Computed values

DFT (PBEsol) run on Mg3SbBi (space group P3m1), neutral O interstitial, under -0.8% of biaxial strain in the (0001) plane, 45-atom cell finished: displacement d_max of the most displaced host atom = 0.838 Å
DFT (PBEsol) run on B3P2As (space group Imm2), S substituting for As, 1 in 5 (remark: doubtful) finished: substitution energy E_sub = 0.77 eV
DFT-LDA run on Ge₂Sc₂Se₅ (space group P3̄m1, #164), two-dimensional (2D) nanosheet, layer number N = 1 finished: EA = 5.18 eV
r2SCAN meta-GGA run on ordered Cs₀.₅Rb₀.₅Cl₀.₅I₀.₅ (space group P4mm, #99) finished: unit-cell parameter a = 5.067 Å, lattice constant c = 7.609 Å
r2SCAN meta-GGA run on tantalum nitride, slab cut parallel to the (112̄0) plane, approx. thickness 7 Å, W instead of the outermost Ta finished: workfunction = 4.94 eV
DFT-LDA run on MgScSe₂I (space group I4̄m2, #119), neutral point defect v(I), 25-atom supercell, elemental reference states finished: formation energy E_f = 3.26 eV
DFT (PBE) run on 2H-gallium arsenide, (101̄0) surface plane, 14.0 Å thin film finished: average nearest-neighbour interatomic distance = 2.459 Å, slab thickness between the outermost nuclei = 12.22 Å, closest atom–atom distance = 2.390 Å
DFT (PBEsol) run on TiClF (space group P63/mmc), (11-20) surface, 6.1 Å film (remark: doubtful: it includes the strain energy of another functional's geometry) finished: surface energy γ = -0.36 J/m²
DFT (PBEsol) run on luzonite-type Al₀.₂₅Ga₀.₇₅As, point defect B(Ga), 1 in every 12 substituted finished: substitution energy E_sub = 1.42 eV
PW91 run on SnGe4C (space group P3m1), (11-20) surface, 7.7 Å film finished: DOS within ~0.2 eV of E_F = 0.327 states/eV per atom
r2SCAN meta-GGA run on HfSn3S8 (space group Cm), neutral S vacancy (site 8 of 8), 24-atom cell, from the pure elements (remark: doubtful: it includes the strain energy of another functional's geometry) finished: formation energy E_f = 1.85 eV
r2SCAN meta-GGA run on ordered Hf₀.₅Ti₀.₅O₂ (space group P2₁/m, #11) finished: calculated maximum bandgap in the neighbourhood of the Fermi energy = 3.293 eV, calculated E_LUMO − E_HOMO = 3.293 eV; vs expt.: Hf0.5Ti0.5O2 (orthorhombic, Pbcn): optical gap 3.42 eV (film, annealed, indirect allowed transition, XPS Hf:Ti 0.38:0.62, optical absorption)
DFT (PBEsol) run on LaIr3 (space group R-3m) finished: DOS within ~0.4 eV of E_F = 0.889 states/eV per atom
DFT (PBEsol) run on CaF2-type nickel disilicide finished: enthalpy of formation = -0.44 eV/atom; vs expt.: formation enthalpy -86.5 kJ/mol, or -0.299 eV/atom (298 K)
LAK run on lead oxalate (space group P1̄, #2), two-dimensional (2D) nanosheet, thickness of 2 layers finished: calculated lowest direct bandgap = 3.346 eV
DFT-LDA run on Sc3Ga2N5 (space group I4/mmm) finished: calculated band-gap energy = 0.29 eV